DFT results

- lutetium niobate in Cmmm: PBE directionally averaged hole effective mass (harmonic mean) 2.244 m0, Hill-averaged shear modulus G$_{H}$ 86.11 GPa, VRH-averaged elastic modulus E 222.9 GPa
- ordered W$_{0.5}$Mo$_{0.5}$N in P3m1: PET-OMAD-S (machine-learned potential) Hill-averaged shear modulus G$_{H}$ 188.8 GPa, VRH-averaged elastic modulus E 481.6 GPa, elastic modulus C$_{11}$ 563.2 GPa, elastic modulus C$_{12}$ 233.7 GPa, elastic modulus C$_{13}$ 241.4 GPa, elastic modulus C$_{33}$ 666.7 GPa